Compound  System  Theory  Ru-C bond length (min) [Å]  Longest Ru-C bond distance [Å]  z coordinate relative to the highest non-hydrogen atom of the slab without adsorbate [Å]
surface-hydroxylated (0001) α-Al₂O₃ (areal density of bridging OH = 15.3 nm⁻²)  Ru atom (in a molecule with no bond to the surface; bonded to 10 C) of intact adsorbed (benzene)(1,3-cyclohexadiene)ruthenium, at a coverage of 0.73/nm²  r2SCAN+rVV10  2.14  2.27  3.9